Computed values

formula & symmetry & method & result \\
\hline
rhombohedral SrTlSBr & R3m, no. 160 & r2SCAN with spin–orbit coupling & r²SCAN bandgap including SOC 2.83 eV \\
orthorhombic AgRb$_{4}$Br$_{3}$ & Cmmm, no. 65 & HSE & calculated minimum vertical gap between the valence and conduction bands 2.53 eV; calculated band gap in the presence of spin-orbit coupling 2.52 eV \\
monoclinic NaYO$_{2}$ (sodium yttrium oxide) & C2/c, no. 15 & r2SCAN with spin–orbit coupling & valence-band spin-splitting energy 0.00 meV; spin-splitting parameter α of the valence band 0.00 eV Å; CB spin splitting 0.00 meV; conduction-band spin-splitting coefficient α 0.00 eV Å \\
monoclinic PuHgAgO$_{5}$ & C2/c, no. 15 & HSE & calculated minimum vertical gap between the valence and conduction bands 1.91 eV \\
RbAgNpS3 & Cmcm & r2SCAN+rVV10 & electron effective mass m$_{e}$* along the a direction 3.0 m₀; electron effective mass along [001] 3.0 m₀ \\
orthorhombic Pd$_{3}$SrGe$_{2}$ & Imma, no. 74 & r²SCAN & E$_{f}$ -0.7 eV atom⁻¹ \\
orthorhombic CrFeMg$_{14}$O$_{16}$ & Pmmm, no. 47 & r2SCAN+U & iron 3d occupation number per atom 6.2; occupied Fe 3d band centre relative to the VBM -5.45 eV; chromium 3d occupation number per atom 4.5; occupied Cr 3d band centre relative to the VBM -2.68 eV; oxygen 2p occupation number per atom 5.5; occupied O 2p band centre relative to the VBM -5.76 eV \\
NaLiTeSe3 & P21/m & r2SCAN+rVV10 & m*$_{h}$,b 0.64 m₀; hole effective mass at 18° from the c* axis 1.2 m₀; valence-band hole effective mass at an angle of 18° to a 5.7 m₀ \\
tetragonal Ga$_{5}$FeSc & P4/mmm, no. 123 & r²SCAN & scandium 3d occupation number per atom 2.1; normalized first moment of the occupied Sc 3d projected density of states about E$_{F}$ -2.35 eV; iron 3d occupation number per atom 6.9; normalized first moment of the occupied Fe 3d projected density of states about E$_{F}$ -2.36 eV; gallium 4s occupation number per atom 1.1; normalized first moment of the occupied Ga 4s projected density of states about E$_{F}$ -6.71 eV \\
tetragonal Ga$_{4}$ZnPt$_{3}$Y$_{2}$ & P$\bar{4}$m2, no. 115 & r²SCAN & average volume of yttrium atoms by Bader partitioning 15.8 Å3; average volume of platinum atoms by Bader partitioning 25.5 Å3; average volume of zinc atoms by Bader partitioning 15.2 Å3; average volume of gallium atoms by Bader partitioning 15.0 Å3 \\
tetragonal Ni$_{2}$SrS$_{3}$ & P4$_{1}$2$_{1}$2, no. 92 & r²SCAN & elastic constant C$_{11}$ 71.3 GPa; elastic constant C$_{12}$ 62.2 GPa; elastic constant C$_{13}$ 36.4 GPa; elastic constant C$_{33}$ 129 GPa; elastic constant C$_{44}$ 10.0 GPa; elastic constant C$_{66}$ 4.9 GPa \\
orthorhombic Ga$_{3}$ZnHf$_{4}$ & Pmm2, no. 25 & r²SCAN & wavelength of the reflectance dip 460 nm; reflectance at the dip 32 % \\
orthorhombic Al$_{5}$AgPtSr & Imm2, no. 44 & r²SCAN & E$_{f}$ -0.5 eV atom⁻¹ \\
tetragonal ZrLa$_{4}$N$_{5}$ & I4, no. 79 & r²SCAN & La 5d contribution to N(E$_{F}$) in states per eV per La atom 0.38; La 4f contribution to N(E$_{F}$) in states per eV per La atom 0.039; Zr 4d contribution to N(E$_{F}$) in states per eV per Zr atom 0.12; N 2p contribution to N(E$_{F}$) in states per eV per N atom 0.046 \\
monoclinic Y$_{2}$GeRuO$_{8}$ & C2, no. 5 & r²SCAN & valence-band separation E$_{v1}$ − E$_{v2}$ within the VBM spin channel 0.45 eV \\
orthorhombic InAu & Cmcm, no. 63 & r²SCAN & interband contribution to ε$_{2}$ at 3 eV 6.7; interband contribution to ε$_{2}$ at 5 eV 3.4 \\